First-principles data

bcc W Σ9 (114)[11̄0] symmetrical tilt grain boundary containing Ta, 1.17 solute atoms per nm² by RPBE (remark: the same calculation in r2SCAN missed its lab check) -> segregation energy from its most stable site in bulk W (negative if bound) (most stable site) -0.62 eV